{"compound": "Rb₂AuTl", "space_group": "Fm-3m", "method": "PBEsol", "ρ_calc [g/cm³]": 6.57, "total density of states (TDOS) at E_F [per eV per atom]": 1.17}
{"compound": "CaSn2As2", "space_group": "R-3m", "method": "rev-vdW-DF2", "ρ_calc [g/cm³]": 5.36, "energy above the convex hull of competing phases [meV/atom]": -59, "total density of states (TDOS) at E_F [per eV per atom]": 0.07}
{"compound": "Ag₂HF₃", "space_group": "P-1", "method": "r2SCAN", "ρ_calc [g/cm³]": 6.02, "energy above the convex hull of competing phases [meV/atom]": 34, "cohesive energy (E_coh) [eV per atom]": 3.10}
{"compound": "HfTi₃Os₄", "space_group": "Im-3m", "method": "r2SCAN", "ρ_calc [g/cm³]": 14.72, "energy above the convex hull of competing phases [meV/atom]": 40, "cohesive energy (E_coh) [eV per atom]": 7.37, "total density of states (TDOS) at E_F [per eV per atom]": 0.16}
{"compound": "PaZn₃", "space_group": "P6₃/mmc", "method": "r2SCAN", "ρ_calc [g/cm³]": 9.67, "energy above the convex hull of competing phases [meV/atom]": 79, "cohesive energy (E_coh) [eV per atom]": 2.76, "total density of states (TDOS) at E_F [per eV per atom]": 1.04}
{"compound": "TiO(OH)2", "space_group": "Amm2", "method": "r2SCAN+rVV10", "ρ_calc [g/cm³]": 3.16, "energy above the convex hull of competing phases [meV/atom]": 59, "cohesive energy (E_coh) [eV per atom]": 5.19}
{"compound": "TiPtSi", "space_group": "F-43m", "method": "r2SCAN", "ρ_calc [g/cm³]": 8.91, "energy above the convex hull of competing phases [meV/atom]": 12, "cohesive energy (E_coh) [eV per atom]": 6.07}
{"compound": "CsInTeCl₆", "space_group": "F-43m", "method": "rev-vdW-DF2", "ρ_calc [g/cm³]": 3.63, "energy above the convex hull of competing phases [meV/atom]": 125}
{"compound": "Ta₂O₃Cl₄", "space_group": "Pnma", "method": "r2SCAN", "ρ_calc [g/cm³]": 4.28, "energy above the convex hull of competing phases [meV/atom]": 4, "cohesive energy (E_coh) [eV per atom]": 5.60}
{"compound": "CaIn₂Te", "space_group": "I4/mmm", "method": "PBEsol", "ρ_calc [g/cm³]": 5.47, "total density of states (TDOS) at E_F [per eV per atom]": 0.42}
{"compound": "CaCdGe₂N₄", "space_group": "I-4", "method": "r2SCAN", "ρ_calc [g/cm³]": 5.56, "energy above the convex hull of competing phases [meV/atom]": 13, "cohesive energy (E_coh) [eV per atom]": 4.20}
{"compound": "Li₂ZnGa", "space_group": "F-43m", "method": "PBEsol", "ρ_calc [g/cm³]": 4.42, "total density of states (TDOS) at E_F [per eV per atom]": 0.23}
{"compound": "Cs₂NaGaP₂", "space_group": "Ibam", "method": "r2SCAN+rVV10", "ρ_calc [g/cm³]": 4.07, "energy above the convex hull of competing phases [meV/atom]": -47, "cohesive energy (E_coh) [eV per atom]": 2.76, "observed": "Cs2NaGaP2 (phase not stated): density 4.01 g/cm³ (orthorhombic, X-ray density)"}
{"compound": "UHf3C4", "space_group": "I4/mmm", "method": "r2SCAN", "ρ_calc [g/cm³]": 12.90, "energy above the convex hull of competing phases [meV/atom]": 25, "cohesive energy (E_coh) [eV per atom]": 7.73, "total density of states (TDOS) at E_F [per eV per atom]": 0.45}
{"compound": "BiAuO3", "space_group": "Pnma", "method": "r2SCAN", "ρ_calc [g/cm³]": 10.27, "cohesive energy (E_coh) [eV per atom]": 3.52}
{"compound": "KPd3Bi4", "space_group": "R-3m", "method": "r2SCAN", "ρ_calc [g/cm³]": 9.18, "cohesive energy (E_coh) [eV per atom]": 3.09, "total density of states (TDOS) at E_F [per eV per atom]": 0.419}
{"compound": "alpha-sodium aluminum dioxide", "method": "r2SCAN", "ρ_calc [g/cm³]": 3.60, "observed": "density 3.61 g/cm³ (α-NaFeO2 type, high-pressure form, synthesised at 110 kbar and 900 C)"}
{"compound": "europium(II) carbodiimide", "space_group": "Pnma", "method": "r2SCAN", "ρ_calc [g/cm³]": 4.96, "energy above the convex hull of competing phases [meV/atom]": -142, "cohesive energy (E_coh) [eV per atom]": 5.78}
{"compound": "LiRu₂B₂", "space_group": "P4/mbm", "method": "PBEsol", "ρ_calc [g/cm³]": 8.10, "total density of states (TDOS) at E_F [per eV per atom]": 0.44}
{"compound": "BaI₃Br", "space_group": "Cm", "method": "r2SCAN+rVV10", "ρ_calc [g/cm³]": 4.78, "energy above the convex hull of competing phases [meV/atom]": 82, "cohesive energy (E_coh) [eV per atom]": 2.95}
{"compound": "BaMg₃Rh₂", "space_group": "P4/nmm", "method": "r2SCAN", "ρ_calc [g/cm³]": 4.46, "energy above the convex hull of competing phases [meV/atom]": 70, "cohesive energy (E_coh) [eV per atom]": 3.33, "total density of states (TDOS) at E_F [per eV per atom]": 0.57}
{"compound": "Ta₄MoTe₂", "space_group": "I4/mmm", "method": "r2SCAN+rVV10", "ρ_calc [g/cm³]": 12.38, "energy above the convex hull of competing phases [meV/atom]": 62, "cohesive energy (E_coh) [eV per atom]": 6.55, "total density of states (TDOS) at E_F [per eV per atom]": 0.45}
{"compound": "Ba2ZnCl6", "space_group": "P-3", "method": "r2SCAN+rVV10", "ρ_calc [g/cm³]": 4.12, "cohesive energy (E_coh) [eV per atom]": 4.02}
{"compound": "KAuF6", "space_group": "R-3", "method": "r2SCAN+rVV10", "ρ_calc [g/cm³]": 5.23, "energy above the convex hull of competing phases [meV/atom]": -135, "cohesive energy (E_coh) [eV per atom]": 2.98}